Computed values

According to r²SCAN, Zr₂Ni₃PdIn₂ in P-4m2, tetragonal has a ΔH_f of -0.50 eV/atom.

At the r²SCAN level, HfMoCu in P4/nmm, tetragonal shows a ΔH_f of -0.16 eV/atom.

According to r²SCAN, Ca3Mg2Al4 in C2/m has a ΔH_f of -0.21 eV/atom.

At the r2SCAN+rVV10 level, RbK4CuO2Se in P4/mmm shows a ΔH_f of -1.25 eV/atom.

According to r2SCAN+rVV10, YSnBi2 in P4/mmm has a ΔH_f of -0.42 eV/atom.

At the r²SCAN level, SrNb₂O₆ in P6₃/mcm, hexagonal shows a ΔH_f of -3.09 eV/atom.

According to r2SCAN+rVV10, C8H7IO2Ru in P-1 has a ΔH_f of -0.23 eV/atom.

According to r²SCAN, Ti₂FeRu₂Rh₃B₂ in Pbam, orthorhombic has a ΔH_f of -0.62 eV/atom.

According to r²SCAN, Mn₃Co₅ in Cmmm, orthorhombic has a ΔH_f of -0.14 eV/atom.

According to r2SCAN+rVV10, NaPdBr₄ in P2₁/c, monoclinic has a ΔH_f of -0.80 eV/atom.

According to r²SCAN, Au4GeBi in F-43m has a ΔH_f of 0.17 eV/atom.

At the r²SCAN level, CaLaRhCu in Amm2, orthorhombic shows a ΔH_f of -0.39 eV/atom.

At the r2SCAN+U+rVV10 level, SrMnBr4 in Cccm shows a ΔH_f of -1.77 eV/atom.

At the r²SCAN level, Ba3Sn5 in Fdd2 shows a ΔH_f of -0.68 eV/atom.

According to r²SCAN, Sc₃RhIn₂Al₃ in P-62m, hexagonal has a ΔH_f of -0.68 eV/atom.

At the r²SCAN level, MgZr₃N in Pmmm, orthorhombic shows a ΔH_f of -0.79 eV/atom.

According to r²SCAN, CaGa₃(BO₃)₄ in R32, rhombohedral has a ΔH_f of -2.40 eV/atom.

At the r2SCAN+rVV10 level, Na₂CaNpTe₄ in P2/m, monoclinic shows a ΔH_f of -1.35 eV/atom.

According to r²SCAN, Ta₃WMo in P-1, triclinic has a ΔH_f of -0.11 eV/atom.

At the r²SCAN level, Ca₃Ir₄Ge₄ in Immm, orthorhombic shows a ΔH_f of -0.70 eV/atom.

According to r²SCAN, Y2Al3Sn in Pmm2 has a ΔH_f of -0.52 eV/atom.

According to r²SCAN, Mg₅In₆ in P-1, triclinic has a ΔH_f of -0.11 eV/atom.

At the r²SCAN level, Ag2BiS3 in P-1 shows a ΔH_f of -0.20 eV/atom.

According to r²SCAN, La₆PdAg₅ in Cmmm, orthorhombic has a ΔH_f of -0.34 eV/atom.

According to r²SCAN, Na2Tl3PuO6 in C2/m has a ΔH_f of -1.69 eV/atom.

According to r²SCAN, FeNi2 in C2/m has a ΔH_f of -0.10 eV/atom.

At the r²SCAN level, Ta₆CoRu₅ in C2/m, monoclinic shows a ΔH_f of -0.36 eV/atom.

At the r²SCAN level, CaPt₂Au₃ in P6/mmm, hexagonal shows a ΔH_f of -0.44 eV/atom.

At the r²SCAN level, Eu₅Re₂O₁₂ in C2/m, monoclinic shows a ΔH_f of -2.77 eV/atom.

According to r²SCAN, Ba₂MgCu₂ in P4/mbm, tetragonal has a ΔH_f of 0.03 eV/atom.

At the r²SCAN level, MgHf₅Ru₆ in Immm, orthorhombic shows a ΔH_f of -0.75 eV/atom.

At the r²SCAN level, PbEr₂S₄ in Pnma, orthorhombic shows a ΔH_f of -1.91 eV/atom.